First-principles data

| Crystal | Space group | System | Method | Remark | Result |
|---|---|---|---|---|---|
| wurtzite AlN | P63mc | Ge on N's site, charge 0, spin 1/2, about C1 symmetry, nucleus: Al with 3 N at 1.85 to 1.88 Å and 1 Ge at 2.28 Å, 2.28 Å from the atom with the most spin | r2SCAN on HSE06 geometries | - | e²qQ/h of ²⁷Al 6.57 MHz; net spin within the atom's Voronoi cell 0.119 electrons |
| gaseous As(NMe2)2 | - | name: bis(dimethylamido)arsenic | binary-encounter-Bethe (BEB) theory on Hartree-Fock orbitals with an ωB97M-V threshold | not checked against measurements | total electron-impact ionization cross section Q_ion(8 eV) 0.333 Å²; total electron-impact ionization cross section Q_ion(10 eV) 0.874 Å²; total electron-impact ionization cross section Q_ion(12 eV) 1.69 Å²; total electron-impact ionization cross section Q_ion(15 eV) 3.36 Å²; total electron-impact ionization cross section Q_ion(20 eV) 7.32 Å²; total electron-impact ionization cross section Q_ion(30 eV) 13.4 Å² |
| amorphous In-Ga-Zn oxide (In:Ga:Zn = 5:1:3) | - | In atom (bonded to 5 O; 4.00 Å from the defect) at interstitial H (charge -1; as H on metal; nearest metals In at 2.0 Å, In at 2.0 Å, Zn at 2.4 Å, Zn at 2.8 Å and In at 3.6 Å) | r²SCAN | not checked against measurements; a learned potential made the glass; usually not the lowest form at this charge; without the cell's charged background, about 0.2 eV higher per unit of positive charge; with the core hole its sign may differ | initial-state In 1s binding energy relative to the average for indium in the defect-free film -0.33 eV; defect-induced initial-state shift in the In 1s binding energy of the same atom 0.08 eV |
| amorphous indium gallium zinc oxide with an atomic ratio of In:Ga:Zn = 1:3:2 | - | O atom (bonded to 1 In, 1 Ga and 1 Zn; 3.29 Å from the defect) at an O vacancy holding one H (charge -1; as H on metal; the missing O was bonded to 2 In and 1 Ga; nearest metals In at 1.4 Å, In at 1.8 Å, Ga at 2.3 Å, Zn at 3.4 Å and Zn at 3.4 Å) | r²SCAN | such values missed their lab check; a learned potential made the glass; metals trap two of the electrons, and in HSE06 such forms are almost never as stable as charge +1 | ¹⁷O C_Q 4.45 MHz; quadrupole asymmetry parameter η 0.70 |
| (110) face of silicon capped with hydrogen atoms | - | reaction Si3H8(g) + H* → Si2H5* + SiH4(g) (exchange with a surface group; the molecule's Si atom gives one of its own H atoms to the leaving group, and takes the surface's) at a surface Si atom, A = 1.25 nm² per surface cell | transition-state theory on HSE06-D3(BJ)//r2SCAN+rVV10 | not checked against measurements | log10 of the rate constant in s⁻¹ from the adsorbed state at 800 °C 4.3; log10 of the rate constant in s⁻¹ from the adsorbed state at 1000 °C 5.6 |
| gaseous RuHF⁺ | - | cation of: fluorohydridoruthenium | ωB97M-V//ωB97X-D3(BJ) | - | 2S+1 (ground state) 4 |
| the gas-phase ion-pair formation e⁻ + Ni(acac)2 → Ni(acac)⁺ + acac⁻ + e⁻ | - | acac: acetylacetonato | r2SCAN-D4//ωB97X-D3(BJ) | not checked against measurements; a ground state's spin is unsure | 0 K thermochemical limit for the reaction 8.50 eV |
| low-density amorphous InGaZnO4 (4.75 g/cm³) | - | H atom (neighbours Ga at 1.53 Å (which has 3 O); nearest O at 2.40 and 2.64 Å) at interstitial H (charge -1; as H on metal; nearest metals Ga at 1.5 Å, In at 3.0 Å, Ga at 3.2 Å, Ga at 3.4 Å and Ga at 3.5 Å) | LAK on r2SCAN geometries | such values missed their lab check, which had only other elements; a learned potential made the glass; usually not the lowest form at this charge | quadrupolar coupling C_Q(²H) 0.081 MHz; quadrupole asymmetry parameter η 0.04 |
| LaNiP | P63/mmc | r2SCAN structure | LAK + Boltzmann transport with a constant mean free path | the same calculation in r2SCAN missed its lab check; so anisotropic that a polycrystal's value can lie far from the mean | 295 K ordinary Hall coeff. (low field, B along a, − for electrons, + for holes) -0.923 ×10⁻¹⁰ m³/C; low-field ordinary Hall coefficient RH at 295 K for B ∥ c 0.328 ×10⁻¹⁰ m³/C; ordinary ⟨RH⟩ (295 K, B → 0, orientation average) -0.506 ×10⁻¹⁰ m³/C |
| [Ru(NH3)(OH)(H2O)4]⁺ dissolved in water | - | singlet with an octahedral ligand arrangement | ωB97M-V/SMD//B3LYP-D4 with no outer waters | - | E_HOMO -7.368 eV; lowest unoccupied MO energy (orbital may be spatially diffuse) 0.465 eV; implicit-solvent free energy of solvation -345.7 kJ mol⁻¹; dipole moment in the center-of-mass frame 8.66 D |
| B adatom on the Mo(110) surface with an initial O areal density of 8.0 nm⁻² | - | in-plane cell area 1.12 nm² | r2SCAN+rVV10//rev-vdW-DF2 | the same calculation in rev-vdW-DF2 missed its lab check on clean surfaces | formation energy ΔEf with respect to gaseous BH3 and H2 -0.75 eV; coverage-induced change in adsorption energy from the clean surface (positive if weaker) 0.32 eV |
| reactant complex of the gas-phase reaction HfCp2Cl2 + Si(O)(OSiH3)2 → Hf(OSi(OSiH3)2(cyclo[CHCHCHCHCH]))CpCl2 | - | singlet; second reactant: a molecular model of a silanone, which is an Si=O; surface modeled: silica | PBE0-D3(BJ)//ωB97X-D3(BJ) | not checked against measurements | 298 K enthalpy referenced to the isolated reactants -81.4 kJ mol⁻¹ |